Sm(HCO2)3 (R3m) by r²SCAN -> electron Frohlich coupling 3.79, electron polaron binding 203 meV, electron polaron mass 3.1 m_e, hole Frohlich coupling 7.73, mean longitudinal polar phonon 51 meV
Ga2Se2S (Cc) by r²SCAN -> electron Frohlich coupling 0.603, electron polaron binding 17 meV, electron polaron mass 0.23 m_e, hole Frohlich coupling 1.33, hole polaron binding 39 meV, hole polaron mass 1.4 m_e